Simulation summary

crystal & space group & case & theory & remark & result \\
\hline
amorphous HfO$_{2}$ layer contacted on both sides by Pt(111) & - & Hf atom (bonded to 6 O at 2.04 to 2.50 Å and 1 N at 2.22 Å; bonded to the added N; 3.0 Å into the amorphous HfO2 from the electrode's outer plane) at interstitial N (0.9 Å outside the electrode's outer plane) in a stack & PBEsol ΔSCF on r2SCAN geometries & atoms' shifts narrowly missed their lab check; one small model of the interface; the stack has a lower, rebuilt form; the frozen core made Hf's shifts 21% too large in test molecules & Hf 4f core-level shift relative to the same atom in the defect-free structure -0.27 eV; initial-state Hf 4f binding energy shift relative to the same atom in the defect-free structure -0.28 eV; final-state (screening) contribution to the Hf 4f binding energy shift relative to the same atom in the defect-free structure 0.01 eV \\
ordered Hf$_{0.5}$Zr$_{0.5}$O$_{2}$ & Pc & hafnium-site gallium complexed with the oxygen vacancy, polar orthorhombic phase, Hf and Zr in alternate (001) planes, charge -3, on the O site with 2 Hf at 2.04 to 2.14 Å and 1 Zr at 2.17 Å, atom: Hf with 6 O at 2.06 to 2.40 Å and 1 Ga at 2.81 Å, 2.1 Å from the defect & PBEsol ΔSCF on r2SCAN geometries & such values missed their lab check, which had only other elements; the frozen core may make Hf's shifts 10 to 20% too large & binding-energy shift of the Hf 4f photoemission peak from its position in the defect-free material -1.25 eV \\